When hexagonal TiBNP (space group P6̄m2, no. 187) is calculated with LDA, the energy of formation is -0.7 eV/atom.
We ran PET-OMat-S (machine-learned potential) on tetragonal Ti₂V₂GeSi (space group P4mm, no. 99) and found that its energy of formation is -0.6 eV/atom.
We ran PBE on rhombohedral ScGa₂AlO₆ (space group R3, no. 146) and found that its energy of formation is -2.5 eV/atom.
We ran PBE on orthorhombic SrNiGe (space group Pnma, no. 62) and found that its energy of formation is -0.5 eV/atom.
We ran MACE-MPA-0 (machine-learned potential) on hexagonal Mn₃Ni₃SbP₂ (space group P6̄, no. 174) and found that its energy of formation is -0.4 eV/atom.
We ran LDA on TaNbRu6 (space group P4/mmm) and found that its energy of formation is -0.1 eV/atom.
We ran MS2 on monoclinic Mo₄Se₅Te₃ (space group Pm, no. 6) (remark: doubtful: it includes the strain energy of another functional's geometry) and found that its energy of formation is -0.5 eV/atom.
We ran PBE on orthorhombic Tm₂LaNi₂Sn₇ (space group Cmmm, no. 65) and found that its energy of formation is -0.5 eV/atom.
When Pt5B (space group I4/mmm) is calculated with r2SCAN (remark: doubtful: it includes the strain energy of another functional's geometry), the energy of formation is 0.0 eV/atom.
We ran SevenNet-l3i5 (machine-learned potential) on hexagonal CuS (space group P6₃mc, no. 186) and found that its energy of formation is -0.2 eV/atom. Experimentally, CuS (hexagonal, P63/mmc) has a formation enthalpy of -53 kJ/mol.
We ran PBE on tetragonal TiNbRuCo (space group P4mm, no. 99) and found that its energy of formation is -0.4 eV/atom.
We ran PBEsol on monoclinic SbGa₂Al₃N₆ (space group Cm, no. 8) (remark: doubtful: the cells may differ in a second way, such as a distortion that only some of them made, so their differences needn't come from the stated change) and found that its energy of formation is -0.8 eV/atom.
When cubic Ca₂SnPbO₆ (space group Fm3̄m, no. 225) is calculated with r2SCAN, the energy of formation is -2.0 eV/atom.
When cubic Mn₂FeSi (space group Fm3̄m, no. 225) is calculated with SevenNet-l3i5 (machine-learned potential) (remark: not the ground state), the energy of formation is -0.3 eV/atom.
We ran MACE-MPA-0 (machine-learned potential) on tetragonal Pb₂RuNbO₆ (space group P4/mcc, no. 124) and found that its energy of formation is -1.7 eV/atom.
When orthorhombic SnSi₃O₈ (space group Imm2, no. 44) is calculated with PBE+D3 (remark: doubtful: it includes the strain energy of another functional's geometry), the energy of formation is -2.3 eV/atom.
We ran PET-MAD-S 1.6 (machine-learned potential) on cubic Cs₂ScInF₆ (space group Fm3̄m, no. 225) and found that its energy of formation is -3.3 eV/atom.
When NaLiS2 (space group P-3m1) is calculated with PBEsol, the energy of formation is -0.9 eV/atom.
When CrPCl (space group P3m1) is calculated with LDA, the energy of formation is -0.4 eV/atom.
We ran PBE on tetragonal YLuAl₂O₆ (space group I4̄2m, no. 121) (remark: doubtful: it includes the strain energy of another functional's geometry) and found that its energy of formation is -3.2 eV/atom.
When Si5Ge7 (space group C2) is calculated with PBEsol, the energy of formation is 0.1 eV/atom.
When CuZn2O3 (space group P3m1) is calculated with PBEsol, the energy of formation is -1.1 eV/atom.
When rhombohedral GaBSb₂ (space group R3m, no. 160) is calculated with MACE-MPA-0 (machine-learned potential), the energy of formation is 0.3 eV/atom.
We ran PET-MAD-S 1.6 (machine-learned potential) on trigonal Ta₄MoN₄Cl₄ (space group P3m1, no. 156) (remark: doubtful: it includes the strain energy of another functional's geometry) and found that its energy of formation is -0.6 eV/atom.
We ran PW91 on CuAuSn8 (space group C222) and found that its energy of formation is 0.0 eV/atom.
When orthorhombic MgZn₃Se₄ (space group Pmm2, no. 25) is calculated with PBE, the energy of formation is -0.8 eV/atom.
When RuAl2 (space group Fddd) is calculated with rev-vdW-DF2 (remark: doubtful: it includes the strain energy of another functional's geometry), the energy of formation is -0.7 eV/atom.
We ran LDA on orthorhombic VWGe₄ (space group Pmc2₁, no. 26) and found that its energy of formation is -0.1 eV/atom.
We ran PET-OMat-S (machine-learned potential) on orthorhombic AgNiPdSn (space group Amm2, no. 38) and found that its energy of formation is -0.2 eV/atom.
When monoclinic TaNbN₂ (space group C2, no. 5) is calculated with PBE, the energy of formation is -1.2 eV/atom.
We ran LDA on ilmenite-type MgSnO3 (space group R-3) (remark: doubtful: it includes the strain energy of another functional's geometry) and found that its energy of formation is -2.3 eV/atom.
When tetragonal TaNbC₂ (space group P4/mmm, no. 123) is calculated with r2SCAN (remark: doubtful: it includes the strain energy of another functional's geometry), the energy of formation is -0.7 eV/atom.